According to r²SCAN, tetragonal palladium mercury selenide (Pd₅HgSe) (P4/mmm) has a σ_abs/V for a small spherical nanoparticle in water at λ = 400–700 nm of 18 μm²/μm³ and a σ_abs/V for a small spherical nanoparticle in water at λ = 700–1350 nm of 3.7 μm²/μm³.

According to r²SCAN, Pd2AgAu3 (Fddd) has a σ_abs/V for a small spherical nanoparticle in water at λ = 400–700 nm of 21 μm²/μm³ and a σ_abs/V for a small spherical nanoparticle in water at λ = 700–1350 nm of 5.8 μm²/μm³.

According to r²SCAN, Mg4Pd5Al (P4/mmm) has a σ_abs/V for a small spherical nanoparticle in water at λ = 400–700 nm of 32 μm²/μm³ and a σ_abs/V for a small spherical nanoparticle in water at λ = 700–1350 nm of 3.3 μm²/μm³.

At the r²SCAN level, BaRh6Sb4 (P-6m2) shows a σ_abs/V for a small spherical nanoparticle in water at λ = 400–700 nm of 16 μm²/μm³ and a σ_abs/V for a small spherical nanoparticle in water at λ = 700–1350 nm of 5.0 μm²/μm³.

According to r²SCAN, monoclinic Zr₃Ni₃Ga₈ intermetallic (C2/m) has a σ_abs/V for a small spherical nanoparticle in water at λ = 400–700 nm of 11 μm²/μm³ and a σ_abs/V for a small spherical nanoparticle in water at λ = 700–1350 nm of 4.5 μm²/μm³.

At the r²SCAN level, tetragonal Pd₁₅AuBi₄ intermetallic (P4/mmm) shows a σ_abs/V for a small spherical nanoparticle in water at λ = 400–700 nm of 13 μm²/μm³ and a σ_abs/V for a small spherical nanoparticle in water at λ = 700–1350 nm of 3.2 μm²/μm³.

At the r²SCAN level, tetragonal La₂IrPt₃Ga₄ intermetallic (P-4m2) shows a σ_abs/V for a small spherical nanoparticle in water at λ = 400–700 nm of 20 μm²/μm³ and a σ_abs/V for a small spherical nanoparticle in water at λ = 700–1350 nm of 5.5 μm²/μm³.

At the r²SCAN level, orthorhombic InGa₅ intermetallic (Cmmm) shows a σ_abs/V for a small spherical nanoparticle in water at λ = 400–700 nm of 2.4 μm²/μm³ and a σ_abs/V for a small spherical nanoparticle in water at λ = 700–1350 nm of 0.80 μm²/μm³.

At the r²SCAN level, cubic Ho₄PdGa₁₂ intermetallic (Im-3m) shows a σ_abs/V for a small spherical nanoparticle in water at λ = 400–700 nm of 11 μm²/μm³ and a σ_abs/V for a small spherical nanoparticle in water at λ = 700–1350 nm of 3.5 μm²/μm³.

According to r²SCAN, rhombohedral Sc₄Pd₂CuAg intermetallic (R-3m) has a σ_abs/V for a small spherical nanoparticle in water at λ = 400–700 nm of 28 μm²/μm³ and a σ_abs/V for a small spherical nanoparticle in water at λ = 700–1350 nm of 8.2 μm²/μm³.

At the r²SCAN level, cubic ZrCoNi₄ intermetallic (F-43m) shows a σ_abs/V for a small spherical nanoparticle in water at λ = 400–700 nm of 16 μm²/μm³ and a σ_abs/V for a small spherical nanoparticle in water at λ = 700–1350 nm of 3.4 μm²/μm³.

According to r²SCAN, orthorhombic OSSc₃ (Cmcm) has a σ_abs/V for a small spherical nanoparticle in water at λ = 400–700 nm of 30 μm²/μm³ and a σ_abs/V for a small spherical nanoparticle in water at λ = 700–1350 nm of 7.3 μm²/μm³.